First-principles data

Calculations on Y3NbO7 in C2221 with HSE06 with independent particles yield a Abbe number on HSE06's bands of 36.6, an electronic permittivity by independent particles on HSE06's bands of 3.93 and an absorption coefficient at 193 nm on HSE06's bands of 43.53 per μm.